{"compound": "ordered Hf₀.₅Zr₀.₅Si₀.₅Ge₀.₅O₄", "space_group": "I4̄m2", "system": "+1.5% axial strain in the [110] direction", "method": "PET-OMat-S (machine-learned potential)", "E_strain [meV/atom]": 1.171, "tension-positive uniaxial stress [GPa]": 2.164}
{"compound": "lutetium nickel borocarbide", "space_group": "I4/mmm", "system": "+1.5% axial strain in the [110] direction", "method": "MACE-MPA-0 (machine-learned potential)", "mean atomic volume [Å3/atom]": 10.6}
{"compound": "HfZr2TaSe8", "space_group": "P2/m", "method": "optB88-vdW", "mean density of states in a window of roughly ±0.4 eV centred on E_F [states/eV per atom]": 0.284}
{"compound": "InBAsP", "space_group": "Pmm2", "method": "DFT (PBEsol)", "remark": "without LO-TO splitting", "ω_max(Γ) [cm^-1]": 590}